| Crystal | Symmetry | System | Method | off-centre shift Δr of O (max. of 2 unique values) [Å] |
|---|---|---|---|---|
| Ir | Fm-3m | O-O pair (O off-centre on a vacant Ir site), 108-site supercell, 5.82 Å apart, on lattice sites 4.72 Å apart, sharing no host neighbours, each O beside 3 Ir | r2SCAN | 1.13 |